First-principles data

Compound; System; Method; Remark; Result
Si-N bond scission by aqueous HF in Si(NH2)2F-NHSiH3 (a model cluster for Si3N4); 3 additional explicit water molecules, 1 M etchant, associative mechanism; DLPNO-CCSD(T)/CBS//B3LYP-D4 plus ωB97M-V/SMD solvation; "this method missed its lab check; in ωB97M-V/SMD it lies below a neighboring minimum, so is no barrier from that side"; Gibbs free energy of the fourth transition state (H transfer) relative to the separated reactants at 25 °C -36.4 kJ/mol
Ge–O bond cleavage in Ge(OH)F2-OGe(OH)3 (a cluster model of GeO2) by F⁻ in aqueous solution; 3 additional explicit water molecules, 1 M etchant, associative mechanism; ωB97M-V/SMD//B3LYP-D4; this method missed its lab check; "relative Gibbs energy of TS4 (Ge-O bond breaking, 25 °C, separated reactants set to zero) -23.5 kJ/mol; G_rel of the product complex (25 °C, reference: infinitely separated reactants) -41.1 kJ/mol"